Calculated properties

Task: estimate the r2SCAN+U result for Li2NiO3 [C2/c].
Answer: bulk modulus 133 GPa

Task: estimate the r²SCAN result for LiInSe2 [I41/amd].
Answer: formation enthalpy -0.95 eV per atom

Q: What does r2SCAN+rVV10 give for the Al2SbP (112) surface [P-4m2]?
A: The specific surface energy is 0.82 J/m^2.

Task: estimate the r²SCAN result for YSc2Ru5Si [R-3m].
Answer: volume 16.4 Å³ per atom

Q: What does r²SCAN give for the Li2CuGa4 (112) surface [P4/mmm]?
A: The specific surface energy is 0.74 J/m^2.

Task: estimate the r2SCAN+rVV10 result for GdBi18Sb5Se36 [Pm].
Answer: theoretical electronic band gap 1.04 eV

Task: estimate the r²SCAN result for Cu6Au3Si [C2/m].
Answer: volume 13.4 Å³ per atom

Task: estimate the r²SCAN result for PrRuGe2 [Cmcm] (remark: 4f moments left out).
Answer: total magnetic moment per atom 0.00 μB/atom

Q: What does r2SCAN+rVV10 give for InHf2ZrS6 [Cm]?
A: The theoretical electronic band gap is 0.00 eV.

Task: estimate the HSE06 result for CsLa2PS2 [R-3m].
Answer: theoretical smallest valence-to-conduction band separation at the same k-point 1.53 eV and theoretical E_g^SOC 1.16 eV

Task: estimate the r²SCAN result for the MgHf15C8N8 (001) surface [P1] (remark: on the MgHf3CN3 side of (001), C next to Hf, H to C).
Answer: E_ads(dissociated CH4, adjacent fragments, r2SCAN) 0.06 eV

Q: What does r²SCAN give for Lu5Ge3 [P63/mcm]?
A: The bulk modulus is 84 GPa.

Task: estimate the r2SCAN+rVV10 result for Ag2CuAl2V3O12 [C2/c].
Answer: bulk modulus 122 GPa

Task: estimate the r²SCAN result for a neutral C vacancy in Ti2TaV3C4 [R-3m] (C-rich).
Answer: defect formation energy 2.40 eV

Task: estimate the r²SCAN result for CrBe31C16 [I-43m].
Answer: volume 6.9 Å³ per atom

Task: estimate the r2SCAN+rVV10 result for Sm(HCO2)3 [R3m] (remark: 4f moments left out).
Answer: total magnetic moment per atom 0.00 μB/atom

Q: What does r²SCAN give for Co3Ir [P2_1/m]?
A: The largest atomic magnetic moment is 2.01 μB, the magnetization is 1.50 T, the absolute value of the spin polarization at E_F is 41 % and the energetic preference for ferromagnetism over the lowest-lying alternative ordering is 37.3 meV per magnetic atom.

Q: What does r2SCAN+U give for W2SiO6 [P21/c]?
A: The formation enthalpy is -2.25 eV per atom.

Q: What does r2SCAN+rVV10 give for AgZnGaSe3 [Cm]?
A: The theoretical density is 5.58 g/cm3, the energy relative to the most stable decomposition products is 21 meV atom⁻¹ and the E_coh is 3.26 eV per atom.

Task: estimate the r²SCAN result for La3Sc2Ga3O12 [Ia-3d].
Answer: theoretical density 5.67 g/cm3, energy relative to the most stable decomposition products -36 meV atom⁻¹ and E_coh 6.35 eV per atom

Task: estimate the HSE06 result for La5Y5Th5H4O20F6 [Cm].
Answer: theoretical E_g^SOC 5.57 eV, theoretical density 7.01 g/cm3 and energy relative to the most stable decomposition products 36 meV atom⁻¹

Q: What does r²SCAN give for the (301) surface of Hf2ZrTa2Fe2Os5Ir3Al5 [C2] (no spin) (remark: may be polar)?
A: The specific surface energy is 2.87 J/m^2.

Q: What does r²SCAN give for Cs6PtGa4S10 [C2/m]?
A: The total magnetic moment per atom is 0.00 μB/atom.

Task: estimate the HSE06 result for defect chalcopyrite HgAl2Te4.
Answer: theoretical smallest valence-to-conduction band separation at the same k-point 1.96 eV